First-principles data

Compound & Space group & Case & Theory & Remark & E$_{surf}$ [J/m^2] \\
\hline
Nb$_{5}$Ru$_{6}$Pd & Immm, #71 & (001) surface plane, 12.7 Å film & DFT (LDA) & doubtful: it includes the strain energy of another functional's geometry & 2.99 \\
Rb2PdI6 (rubidium hexaiodopalladate(IV)) & #87 & (101) face, 12.7 Å thick film & SevenNet-0 (machine-learned potential) & doubtful & 0.03 \\